DFT results

r²SCAN gives W3Ge (space group P4/nmm) (species: H2O O2) an energy liberated on incorporation of H2O of 0.66 eV per molecule, a first-step H2O uptake by mass of 17.3 %, an energy liberated on incorporation of O2 of 6.31 eV per molecule and a first-step O2 uptake by mass of 15.4 %.